Computed values

A neutral vacancy on the Mg sublattice (V_Mg) in RbMgBO3 (space group P6_3/mmc) (36-site supercell) was studied in DFT-LDA (remark: doubtful: the moment doesn't fit the electron count, so bands are partly filled on this k-mesh), where its net spin magnetisation per cell equals 1.792 μ_B and its largest local magnetic moment (spin contribution) equals 0.081 μ_B. Within DFT (PBEsol), the (100) surface of BaTa2O6 (space group Pbam) (9.1 Å film) is found to have an ionization potential of 5.9 eV. Within rev-vdW-DF2, an isolated sheet of PbBr2 (space group Pnma) (2-layer slab) is found to have a conduction band minimum below the vacuum level of 4.5 eV. Within HSE06 hybrid DFT, Ge2BiSbTe5 (space group Cm) (remark: doubtful: it includes the strain energy of another functional's geometry) is found to have a ΔE_mix vs. Cm Ge2Bi2Te5 and Cm Ge2Sb2Te5 of 0.311 meV/atom. MgZnO2 (space group C2/m) was studied in r2SCAN meta-GGA, where its length of lattice vector a equals 15.57 angstrom, its cell parameter along the b axis equals 2.998 angstrom and its unit-cell parameter c equals 5.183 angstrom. Within EAM (force field), W2TaMo (space group Ama2) is found to have a G_H of 124.2 GPa, a VRH Young's modulus of 322.9 GPa, a maximum zone-centre phonon frequency ω_max of the modelled cell of 316.4 cm^-1, a ΔE_mix vs. Ama2 WMo and Ama2 WTa of -18.08 meV/atom, a Hill-averaged Poisson ratio of 0.300 and a longitudinal sound velocity v_l (polycrystalline) of 5.205 km s⁻¹. Within DFT (PBE), BeZnS2 (space group P-4m2) is found to have a density of 3.345 g cm⁻³, an average nearest-neighbor distance of 2.194 angstrom, a Be–neighbour distance averaged over the 4 closest atoms of 2.149 angstrom and a Zn–neighbour distance averaged over the 4 closest atoms of 2.329 angstrom. a (11-20)-oriented AlB2-type ScB2 surface (space group P6/mmm) (d_slab = 10.9 Å) was studied in BLYP, where its density of states N(E) averaged over approximately E_F ± 0.2 eV equals 0.383 states/eV per atom. Within PBE+D3(BJ), Ga3Al2As4P (space group Cm) is found to have an electron effective mass of 0.08 m_0. Within HSE06@PBE, HfSi2N4 (space group I-42d) is found to have a calculated band gap of 4.3 eV. Within WC, ZrTi2N3 (space group P-3m1) is found to have a calculated band gap of 0.0 eV. Within r2SCAN meta-GGA, the (001) surface of scheelite-type NaO4I (space group I41/a) (11.4 Å film) is found to have an E_surf of 0.2 J/m^2. Within DFT (PBEsol), P substituting for Ge in GeSi4C (space group P3m1) (1 in 4) is found to have a density of states N(E) averaged over approximately E_F ± 0.4 eV of 0.170 states/eV per atom. Within HSE06@PBE, a sheet of Hf2ZrSSe5 (space group Cm) (1 layer) is found to have an ionization potential of 6.1 eV. Within rVV10, an isolated sheet of SnPb3O4 (space group I4mm) (1L) is found to have a ΔH_f of -1.2 eV per atom. Within PBE+D3(BJ), 1T-Nb2CS2 (space group P-3m1) is found to have a ΔH_f of -1.0 eV per atom. A neutral Al antisite on the In site (Al_In) (site 1 of 2) in In3AlAs4 (space group Pmm2) (32-atom supercell, elemental reference states) was studied in DFT-LDA (remark: doubtful: it includes the strain energy of another functional's geometry), where its E_f equals -0.2 eV. Al2TeSe (space group P-6m2) was studied in r²SCAN+D4, where its B_0 equals 26 GPa. Bi at the Sb position (Bi_Sb) in β-AgMgSb (substituted fraction x = 1/8) was studied in revPBE (remark: doubtful: it includes the strain energy of another functional's geometry), where its substitution energy equals 0.2 eV. A slab model of the (11-20) surface of InGaPAs (film thickness ~8 Å, plane indexed on the ordered lattice) was studied in DFT (PBEsol), where its length of lattice vector a equals 6.741 angstrom, its cell parameter along the b axis equals 7.023 angstrom, its average nearest-neighbor distance equals 2.421 angstrom and its geometric thickness (center to center of the outermost atoms) equals 7.011 angstrom. a (100)-oriented Ga2AlAs3 surface (space group Imm2) (d_slab = 8.0 Å) was studied in DFT (PBE), where its conduction band minimum below the vacuum level equals 4.0 eV. Co at the Al position (Co_Al) in gamma-LiAlO2 (substituted fraction x = 1/8) was studied in HSE06 hybrid DFT (remark: doubtful), where its calculated maximum gap around the Fermi energy equals 3.602 eV. Within DFT (PBE), Ga4AsPSb2 (space group Pm) is found to have a G_H of 34.46 GPa, a VRH Young's modulus of 85.24 GPa, a maximum zone-centre phonon frequency ω_max of the modelled cell of 325.4 cm^-1, a ΔE_mix vs. Pmc21 Ga2AsSb and Pmc21 Ga2PSb of 2.457 meV/atom, a Hill-averaged Poisson ratio of 0.237 and a Vickers hardness (empirical model) of 5.203 GPa. Within rigid-ion Morse (force field), SrCaTi2O6 (space group Fm-3m) (remark: doubtful: the cell and its end members may not have kept one structure) is found to have a ΔE_mix vs. Pm-3m SrTiO3 and Pm-3m CaTiO3 of 5.288 meV/atom.